DFT results

transition state in the aqueous cleavage of the Zr-O bond of ZrF3-OZr(OH)3 (a cluster model of ZrO2) by acid hydrolysis with H3O⁺, 3 further explicit waters, etchant at 1 mol/L, hydrolysis; at this point: Zr-O breaks by ωB97M-V/SMD//B3LYP-D4 -> Zr-O Wiberg bond order (bond to the leaving group) 0.06, intrinsic atomic orbital charge on the central Zr 1.96 e, intrinsic atomic orbital charge on the leaving O -0.83 e
transition state 1 in the aqueous-phase Zr–O scission of the ZrO₂ model cluster Zr(OH)₃-OZr(OH)₃ by H₂SO₄, 3 further explicit waters, etchant at 1 mol/L, its parts already together, a path on which the metal first binds the new group; at this point: Zr-O forms by ωB97M-V/SMD//B3LYP-D4 -> Zr-O Wiberg bond order (bond to the leaving group) 0.51, intrinsic atomic orbital charge on the central Zr 1.79 e, intrinsic atomic orbital charge on the leaving O -0.81 e, Zr-O Wiberg bond order (forming bond) 0.09
second intermediate in the aqueous cleavage of the Zr-O bond of Zr(OH)3-OSi(OH)3 (a cluster model of a silicate of Zr) by F⁻, 3 further explicit waters, etchant at 1 mol/L, a path on which the metal first binds the new group; at this point: with the bond whole and a new group other than water on the metal by ωB97M-V/SMD//B3LYP-D4 -> Zr-O Wiberg bond order (bond to the leaving group) 0.24, intrinsic atomic orbital charge on the central Zr 1.75 e, intrinsic atomic orbital charge on the leaving O -0.88 e, Zr-F Wiberg bond order (new bond) 0.60
second reaction intermediate of Zr-O bond breaking in the wet etching of ZrO₂ by aqueous H₂PO₄⁻ (cluster model Zr(OH)₃-OZr(OH)₃), 3 further explicit waters, etchant at 1 mol/L, a path on which the metal first binds the new group; at this point: with the bond whole and a new group other than water on the metal by ωB97M-V/SMD//B3LYP-D4 -> Zr-O Wiberg bond order (bond to the leaving group) 0.46, intrinsic atomic orbital charge on the central Zr 1.79 e, intrinsic atomic orbital charge on the leaving O -0.82 e